Simulation summary

| Formula | Case | Theory | Remark | Infrared intensity (per cell, field normal to the surface) [km/mol] |
|---|---|---|---|---|
| hydroxylated (-111) face of monoclinic-phase HfO<sub>2</sub> with singly coordinated OH at 2.3 nm⁻² and bridging OH at 2.3 nm⁻² | band of the Mo-O stretch of O bonded to three Hf and Mo (mixed with the symmetric Mo-F stretch of F bonded to Hf and Mo; one mode per cell) at the reacting site after the step O-H* + MoF6 → O-MoF5* + HF, 1.3 nm² cell | PBEsol | not checked against measurements; other bonds also changed, which the equation doesn't show; the product may have lower forms | 120 |
| β-phase Si<sub>3</sub>N<sub>4</sub> (0001) surface with areal densities of 6.0 NH<sub>2</sub>/nm² and 6.0 NH/nm² | band of the scissor of NH2 bonded to Si (the higher in wavenumber of 2 such; one mode per cell) at the reacting site before the step N-HfCl(NH2)2* + NH3 → N-Hf(NH2)3* + HCl (earlier: HfCl4 binds at N-H and loses Cl as HCl, then NH3 replaces the grafted group's Cl with NH2, releasing HCl (twice)), 1.5 nm² cell | PBEsol | not checked against measurements | 19 |